{"compound": "Ag1 H2 Na1 O2", "space_group": "P21212", "method": "PBE", "calculated energy gap [eV]": 1.38}
{"compound": "MgZnO2", "space_group": "P3m1", "system": "+3% biaxial strain in the (11-20) plane, other dimensions held", "method": "PBEsol", "average nearest-neighbor distance [Å]": 2.009, "shortest O–neighbor distance in the first coordination shell [Å]": 2.001, "first-shell O bond distance (max.) [Å]": 2.033}